Relaxed structures from a DFT study of V on Si's site at the Si core of the 90° Shockley partial in SiC (F-43m)

They can include metastable forms and reference structures, such as a clean host or a free molecule. Learned potentials proposed many of the starting structures, and made any amorphous part.

The defect in the dipole's cell (C288Si287V, charge -1, net moment 2 μB), relaxed in r2SCAN:
576
Lattice="15.0888 -15.1411 0.0158 16.9147 15.1411 -0.0209 0 0 12.3218" pbc="T T T"
Si 17.45 -12.283 0.011
C 12.054 -10.417 0.011
Si 13.836 -9.779 0.01
C 8.446 -7.876 0.018
C 13.827 -7.885 0.007
Si 15.61 -7.254 0.006
C 15.651 -5.364 0.006
C 20.929 -5.38 0.006
Si 22.701 -4.787 0.022
Si 6.602 -4.65 0.015
Si 12.101 -4.718 0.003
Si 17.436 -4.733 0.003
C 22.755 -2.9 0.024
C 27.842 -2.918 0.007
C 6.418 -2.792 0.013
C 12.224 -2.829 0.003
C 17.547 -2.844 0.001
Si 2.864 -2.193 0.012
Si 14.045 -2.203 0.003
C 2.6 -0.303 0.031
C 14.3 -0.317 0.004
Si 0.803 0.322 0.004
Si 6.002 0.401 0.009
C 16.278 2.211 -0.002
C 27.265 2.158 0.006
Si 18.078 2.843 -0.006
Si 29.042 2.829 -0.006
Si 12.815 2.887 -0.002
C 18.152 4.734 0.001
C 23.549 4.687 0.029
C 12.863 4.757 0.004
Si 25.352 5.339 0.006
Si 14.625 5.373 0.002
Si 19.949 5.358 0.005
C 9.338 7.239 -0.003
C 14.633 7.252 0.006
C 19.965 7.253 0.003
Si 11.102 7.848 0.019
Si 16.398 7.887 0
Si 21.756 7.897 0.008
C 11.08 9.712 0.047
C 16.359 9.773 -0.004
C 21.728 9.789 -0.002
Si 12.826 10.353 0.005
Si 18.124 10.41 -0.007
C 18.019 12.299 -0.014
Si 14.467 12.906 -0.017
Si 10.9 0.47 0.129
Si 23.544 2.762 0.066
Si 24.524 -2.324 0.17
C 25.055 -0.5 0.606
Si 8.777 0.475 1.136
C 26.589 -0.494 1.316
C 13.048 -12.937 1.547
C 14.737 -10.407 1.549
C 20.023 -10.356 1.533
Si 16.504 -9.771 1.548
C 16.492 -7.884 1.546
C 21.775 -7.881 1.537
Si 12.933 -7.255 1.55
Si 23.545 -7.296 1.549
Si 18.262 -7.249 1.544
C 18.296 -5.367 1.544
C 7.56 -5.285 1.548
Si 20.069 -4.752 1.545
Si 9.398 -4.668 1.525
Si 14.778 -4.73 1.548
C 20.154 -2.868 1.54
C 9.535 -2.795 1.543
Si 11.365 -2.176 1.548
Si 16.704 -2.204 1.54
C 22.173 -0.38 1.489
C 16.941 -0.317 1.527
Si 18.763 0.313 1.498
Si 30.169 0.311 1.512
C 3.248 2.235 1.534
C 13.645 2.216 1.54
C 18.961 2.201 1.528
C 8.446 2.313 1.464
Si 15.422 2.847 1.54
Si 20.795 2.808 1.534
Si 4.969 2.916 1.517
Si 10.192 2.934 1.522
C 15.493 4.735 1.542
C 20.847 4.713 1.543
C 26.244 4.668 1.54
C 10.217 4.788 1.536
Si 6.693 5.401 1.506
Si 11.985 5.374 1.543
Si 17.273 5.368 1.54
C 17.288 7.259 1.541
C 22.669 7.258 1.55
Si 13.745 7.869 1.547
Si 19.07 7.894 1.54
C 13.711 9.747 1.549
C 19.036 9.788 1.537
Si 15.46 10.394 1.537
Si 20.819 10.439 1.534
C 15.364 12.279 1.525
Si 17.103 12.93 1.525
C 16.878 14.821 1.519
Si 14.81 -12.296 1.551
Si 11.133 -9.804 1.553
C 11.135 -7.892 1.55
Si 7.548 -7.215 1.559
C 12.977 -5.357 1.551
C 23.543 -5.447 1.558
Si 25.291 -4.84 1.625
C 3.796 -2.807 1.567
C 14.894 -2.838 1.55
Si 21.927 -2.271 1.553
Si 26.964 -2.33 1.555
Si 5.588 -2.135 1.556
C 11.756 -0.307 1.589
C 5.304 -0.243 1.612
Si 3.467 0.347 1.566
Si 13.496 0.322 1.558
Si 26.268 2.731 1.552
Si 22.655 5.337 1.568
C 11.987 7.239 1.556
C 25.263 -2.996 1.715
C 24.383 2.11 1.657
Si 23.921 0.235 1.869
C 9.087 -0.282 2.887
Si 8.638 -2.12 3.018
C 29.272 -0.337 3.011
Si 21.342 0.271 3.019
Si 27.399 0.265 2.964
Si 7.576 2.942 3.009
C 7.576 4.8 3.04
C 15.708 -12.926 3.09
Si 17.458 -12.285 3.093
C 12.051 -10.425 3.09
C 17.391 -10.4 3.088
Si 13.834 -9.784 3.088
Si 19.146 -9.756 3.082
C 8.445 -7.882 3.097
C 13.827 -7.89 3.088
C 19.131 -7.884 3.084
Si 15.61 -7.256 3.086
Si 20.895 -7.274 3.079
Si 10.245 -7.239 3.092
C 15.653 -5.367 3.086
C 20.906 -5.416 3.084
C 10.276 -5.33 3.089
Si 22.671 -4.846 3.091
Si 12.094 -4.71 3.094
Si 17.436 -4.734 3.083
Si 6.659 -4.624 3.088
C 22.678 -3.019 3.089
C 27.845 -2.905 3.103
C 12.207 -2.813 3.113
C 17.544 -2.846 3.081
C 6.649 -2.662 3.084
Si 2.855 -2.197 3.092
Si 14.041 -2.197 3.098
Si 19.331 -2.222 3.077
C 2.609 -0.304 3.09
C 14.301 -0.31 3.112
C 19.55 -0.333 3.056
Si 0.815 0.323 3.072
Si 10.856 0.34 3.084
Si 16.105 0.322 3.086
C 11.012 2.233 3.058
C 16.285 2.212 3.078
C 21.658 2.159 3.096
C 27.24 2.163 3.065
C 5.816 2.358 3.065
Si 12.785 2.849 3.075
Si 18.085 2.842 3.073
Si 29.03 2.818 3.061
C 12.844 4.732 3.083
C 18.158 4.736 3.078
C 23.546 4.685 3.129
Si 25.352 5.334 3.087
Si 9.34 5.393 3.071
Si 14.615 5.36 3.081
Si 19.956 5.362 3.082
C 9.337 7.249 3.081
C 14.627 7.242 3.085
C 19.977 7.267 3.08
Si 11.105 7.843 3.101
Si 16.394 7.882 3.081
Si 21.773 7.914 3.084
C 11.089 9.697 3.129
C 16.356 9.769 3.077
C 21.763 9.835 3.075
Si 12.825 10.356 3.095
Si 18.121 10.408 3.074
C 18.013 12.296 3.069
Si 14.461 12.915 3.057
Si 6.002 0.504 3.205
Si 23.532 2.762 3.185
Si 24.358 -2.348 3.267
C 23.846 -0.513 3.731
Si 8.099 0.502 4.242
C 22.307 -0.501 4.404
C 26.731 -0.381 4.548
C 8.433 2.316 4.546
C 13.034 -12.941 4.623
Si 14.805 -12.302 4.628
C 14.733 -10.412 4.629
C 20.026 -10.361 4.63
Si 11.152 -9.784 4.633
Si 16.502 -9.774 4.627
C 11.147 -7.883 4.63
C 16.49 -7.888 4.626
C 21.777 -7.881 4.62
Si 12.94 -7.253 4.628
Si 18.259 -7.253 4.623
Si 23.546 -7.287 4.636
Si 7.547 -7.225 4.637
C 12.984 -5.359 4.628
C 18.291 -5.374 4.624
C 23.544 -5.43 4.644
C 7.553 -5.296 4.634
Si 20.063 -4.766 4.622
Si 9.375 -4.666 4.626
Si 14.784 -4.732 4.627
C 20.141 -2.892 4.62
C 3.805 -2.827 4.624
C 14.905 -2.843 4.629
C 9.412 -2.737 4.635
Si 21.91 -2.328 4.611
Si 26.958 -2.273 4.632
Si 16.709 -2.205 4.623
Si 5.581 -2.143 4.623
C 16.944 -0.318 4.621
Si 3.413 0.335 4.645
Si 13.434 0.336 4.646
Si 18.744 0.316 4.603
Si 30.148 0.308 4.571
C 3.249 2.231 4.621
C 13.635 2.219 4.62
C 18.949 2.207 4.617
Si 15.42 2.845 4.617
Si 20.775 2.823 4.621
Si 26.337 2.809 4.638
Si 4.975 2.91 4.618
Si 10.189 2.894 4.595
C 15.492 4.734 4.621
C 20.839 4.723 4.627
C 26.279 4.712 4.623
C 10.212 4.763 4.607
Si 22.648 5.347 4.649
Si 6.696 5.398 4.591
Si 11.98 5.365 4.625
Si 17.273 5.366 4.619
C 11.985 7.232 4.638
C 17.288 7.256 4.62
C 22.665 7.264 4.631
Si 13.745 7.864 4.627
Si 19.07 7.89 4.62
C 13.713 9.739 4.628
C 19.036 9.782 4.614
Si 15.46 10.395 4.616
Si 20.817 10.427 4.613
C 15.363 12.285 4.604
Si 17.103 12.931 4.604
C 16.879 14.823 4.585
Si 25.3 -4.829 4.683
C 25.277 -2.976 4.74
Si 11.308 -2.16 4.653
C 5.158 -0.28 4.678
C 11.575 -0.272 4.692
C 24.555 2.143 4.742
Si 24.987 0.26 4.954
C 7.822 -0.284 5.961
Si 21.515 0.262 6.049
Si 8.327 -2.139 6.097
C 19.638 -0.336 6.102
C 29.354 -0.341 6.126
Si 27.564 0.263 6.082
C 21.69 2.16 6.138
C 5.868 2.258 6.143
Si 7.584 2.93 6.098
C 7.575 4.789 6.126
Si 9.341 5.382 6.146
C 18.027 12.3 6.147
Si 14.466 12.906 6.144
C 15.704 -12.927 6.17
Si 17.454 -12.285 6.171
C 12.055 -10.421 6.172
C 17.392 -10.397 6.167
Si 13.837 -9.781 6.171
Si 19.145 -9.741 6.161
C 8.445 -7.878 6.179
C 13.829 -7.888 6.169
C 19.136 -7.867 6.162
Si 15.611 -7.256 6.167
Si 20.906 -7.254 6.16
Si 10.247 -7.241 6.167
C 15.655 -5.366 6.167
C 20.929 -5.38 6.166
C 10.281 -5.331 6.155
Si 22.701 -4.787 6.183
Si 6.605 -4.689 6.174
Si 12.099 -4.718 6.164
Si 17.438 -4.733 6.164
C 22.755 -2.901 6.184
C 27.841 -2.919 6.168
C 6.526 -2.8 6.169
C 12.209 -2.827 6.163
C 17.551 -2.844 6.162
Si 2.875 -2.194 6.173
Si 14.044 -2.2 6.164
Si 19.344 -2.22 6.153
C 2.607 -0.307 6.191
C 14.297 -0.315 6.164
Si 0.805 0.321 6.164
Si 16.094 0.322 6.152
Si 6.045 0.36 6.175
C 16.278 2.211 6.159
C 27.265 2.157 6.167
C 11.068 2.342 6.152
Si 18.079 2.844 6.155
Si 23.543 2.761 6.226
Si 29.042 2.827 6.155
Si 12.82 2.894 6.16
C 18.153 4.735 6.162
C 23.549 4.686 6.19
C 12.865 4.762 6.166
Si 25.352 5.337 6.167
Si 14.627 5.376 6.163
Si 19.95 5.359 6.166
C 9.338 7.239 6.157
C 14.635 7.254 6.167
C 19.966 7.256 6.164
Si 11.102 7.848 6.18
Si 16.399 7.888 6.161
Si 21.758 7.894 6.169
C 11.08 9.712 6.208
C 16.361 9.775 6.157
C 21.732 9.794 6.159
Si 12.825 10.353 6.166
Si 18.127 10.411 6.154
Si 24.523 -2.324 6.331
Si 10.91 0.494 6.299
C 25.055 -0.5 6.767
Si 8.809 0.5 7.332
C 26.588 -0.494 7.477
C 9.418 -2.73 7.606
C 8.444 2.318 7.624
C 13.048 -12.938 7.707
Si 14.811 -12.296 7.71
C 14.737 -10.408 7.709
C 20.026 -10.363 7.688
Si 11.133 -9.806 7.712
Si 16.505 -9.771 7.707
C 11.137 -7.895 7.707
C 16.493 -7.885 7.706
C 21.774 -7.88 7.696
Si 12.935 -7.257 7.708
Si 23.545 -7.296 7.71
Si 7.548 -7.222 7.723
Si 18.262 -7.249 7.704
C 12.979 -5.359 7.706
C 18.297 -5.367 7.704
C 23.542 -5.447 7.719
C 7.554 -5.291 7.713
Si 20.07 -4.752 7.706
Si 9.377 -4.659 7.674
Si 14.781 -4.731 7.706
C 20.155 -2.868 7.701
C 3.822 -2.809 7.718
C 14.899 -2.839 7.704
Si 21.928 -2.271 7.715
Si 26.963 -2.33 7.716
Si 11.351 -2.157 7.69
Si 16.707 -2.204 7.698
Si 5.615 -2.14 7.738
C 22.173 -0.38 7.65
C 16.942 -0.317 7.686
Si 3.473 0.344 7.722
Si 13.5 0.325 7.72
Si 18.764 0.313 7.659
Si 30.168 0.31 7.671
C 3.254 2.231 7.692
C 13.647 2.218 7.701
C 18.961 2.201 7.689
Si 26.267 2.73 7.714
Si 15.423 2.849 7.701
Si 20.795 2.808 7.695
Si 4.976 2.907 7.675
Si 10.196 2.941 7.686
C 15.494 4.736 7.703
C 20.847 4.713 7.704
C 26.243 4.668 7.701
C 10.217 4.792 7.699
Si 22.655 5.336 7.729
Si 6.693 5.403 7.665
Si 11.986 5.376 7.705
Si 17.274 5.369 7.702
C 11.987 7.241 7.717
C 17.29 7.26 7.702
C 22.668 7.258 7.712
Si 13.746 7.87 7.708
Si 19.072 7.895 7.702
C 13.711 9.748 7.709
C 19.04 9.79 7.698
Si 15.46 10.394 7.698
Si 20.823 10.437 7.699
C 15.364 12.28 7.684
Si 17.103 12.93 7.683
C 16.878 14.821 7.677
Si 25.291 -4.84 7.786
C 5.324 -0.253 7.769
C 11.757 -0.301 7.751
C 24.383 2.11 7.818
C 25.263 -2.996 7.876
Si 23.921 0.235 8.03
C 9.088 -0.271 9.064
Si 27.399 0.265 9.125
C 15.708 -12.926 9.248
C 17.391 -10.4 9.246
Si 13.834 -9.784 9.249
Si 19.146 -9.756 9.239
C 13.827 -7.89 9.247
C 19.131 -7.884 9.242
Si 15.61 -7.256 9.246
Si 20.895 -7.274 9.24
Si 10.244 -7.235 9.243
C 15.653 -5.367 9.245
C 20.906 -5.415 9.246
C 10.274 -5.322 9.225
Si 12.094 -4.708 9.244
Si 17.436 -4.734 9.244
C 12.209 -2.812 9.243
C 17.544 -2.846 9.241
Si 2.856 -2.196 9.249
Si 14.044 -2.196 9.245
Si 19.331 -2.222 9.238
Si 8.633 -2.108 9.198
C 2.606 -0.304 9.242
C 19.55 -0.333 9.217
C 29.273 -0.337 9.171
Si 0.814 0.323 9.228
Si 16.107 0.323 9.245
Si 21.342 0.271 9.18
C 11.013 2.235 9.22
C 16.286 2.212 9.238
C 27.24 2.164 9.226
C 5.811 2.363 9.227
Si 12.786 2.85 9.237
Si 18.086 2.842 9.234
Si 29.031 2.818 9.222
Si 7.57 2.95 9.171
C 12.845 4.733 9.244
C 18.159 4.737 9.239
C 7.574 4.807 9.199
Si 25.353 5.335 9.249
Si 9.339 5.396 9.234
Si 14.616 5.361 9.243
Si 19.957 5.363 9.244
C 14.627 7.243 9.246
C 9.337 7.251 9.243
C 19.977 7.268 9.242
Si 16.394 7.882 9.242
Si 21.774 7.915 9.249
C 16.356 9.769 9.238
C 21.764 9.836 9.24
Si 18.122 10.408 9.236
C 18.014 12.296 9.222
Si 14.461 12.916 9.217
Si 17.458 -12.284 9.251
C 12.051 -10.425 9.25
C 8.445 -7.88 9.26
Si 22.671 -4.846 9.253
Si 6.659 -4.621 9.264
C 22.678 -3.019 9.25
C 27.845 -2.905 9.263
C 6.649 -2.66 9.265
C 14.306 -0.31 9.27
Si 10.861 0.341 9.256
C 21.658 2.159 9.257
Si 23.532 2.762 9.347
C 23.546 4.685 9.291
Si 11.105 7.844 9.263
C 11.09 9.697 9.29
Si 12.825 10.356 9.255
Si 24.358 -2.348 9.428
Si 5.997 0.508 9.371
C 23.846 -0.513 9.892
Si 8.078 0.52 10.417
C 22.306 -0.501 10.565
C 9.518 -2.777 10.705
C 26.731 -0.381 10.709
Si 30.148 0.308 10.731
C 8.429 2.336 10.698
C 16.88 14.824 10.744
C 13.034 -12.94 10.783
Si 14.804 -12.301 10.788
C 14.733 -10.41 10.79
C 20.022 -10.352 10.787
Si 11.151 -9.781 10.791
Si 16.502 -9.773 10.788
C 11.145 -7.879 10.784
C 16.49 -7.887 10.787
C 21.777 -7.879 10.781
Si 18.259 -7.253 10.783
Si 23.546 -7.286 10.798
Si 7.547 -7.215 10.802
Si 12.939 -7.25 10.786
C 12.982 -5.356 10.783
C 18.291 -5.374 10.785
C 23.545 -5.43 10.806
C 7.558 -5.286 10.799
Si 20.063 -4.766 10.784
Si 25.3 -4.828 10.845
Si 9.39 -4.661 10.781
Si 14.782 -4.73 10.785
C 20.14 -2.891 10.782
C 3.783 -2.824 10.776
C 14.901 -2.842 10.784
Si 21.909 -2.328 10.772
Si 26.958 -2.273 10.793
Si 11.332 -2.172 10.796
Si 16.706 -2.204 10.782
Si 5.558 -2.13 10.809
C 5.132 -0.264 10.831
C 11.592 -0.279 10.848
C 16.944 -0.318 10.782
Si 3.4 0.341 10.801
Si 13.438 0.333 10.806
Si 18.744 0.316 10.764
C 3.239 2.236 10.78
C 13.636 2.217 10.781
C 18.949 2.207 10.778
Si 15.42 2.844 10.778
Si 20.775 2.823 10.782
Si 26.337 2.81 10.799
Si 4.964 2.922 10.778
Si 10.185 2.896 10.757
C 15.491 4.733 10.782
C 20.84 4.723 10.789
C 26.279 4.713 10.784
C 10.213 4.765 10.769
Si 22.648 5.349 10.811
Si 6.695 5.4 10.754
Si 11.98 5.365 10.787
Si 17.273 5.365 10.78
C 11.985 7.233 10.799
C 17.287 7.255 10.781
C 22.666 7.265 10.793
Si 13.745 7.864 10.788
Si 19.069 7.89 10.782
C 13.713 9.739 10.789
C 19.033 9.782 10.775
Si 15.46 10.395 10.777
Si 20.814 10.432 10.779
C 15.363 12.285 10.763
Si 17.104 12.931 10.762
C 25.278 -2.975 10.901
C 24.556 2.144 10.903
Si 24.987 0.261 11.115
C 7.721 -0.176 12.109
Si 21.515 0.262 12.21
Si 27.565 0.264 12.243
C 15.701 -12.926 12.331
C 17.391 -10.394 12.329
Si 19.144 -9.738 12.323
C 19.136 -7.865 12.324
Si 20.906 -7.254 12.322
Si 10.249 -7.24 12.327
C 10.289 -5.341 12.315
Si 19.341 -2.22 12.314
V 8.387 -2.131 12.276
C 19.637 -0.336 12.263
C 29.356 -0.34 12.287
Si 16.094 0.321 12.313
C 21.69 2.16 12.299
C 5.842 2.291 12.305
C 11.062 2.328 12.312
Si 7.576 2.925 12.261
C 7.574 4.789 12.288
Si 9.339 5.381 12.308
